C dangling bond (backed by three C, a C on a Si site of the top layer) with added SH near the interface of SiO2 on the polar faces of 4H-SiC (model 4), 1.1 Å inside 4H-SiC from interface 1, SiO<sub>2</sub>/4H-SiC on the (0001) Si face / r²SCAN (remark: one site in one model; shallow levels aren't counted; a lower structure may be missing; its depth differs with its charge) / stable net charge throughout the forbidden gap of the 4H polytype of SiC: 0.00 e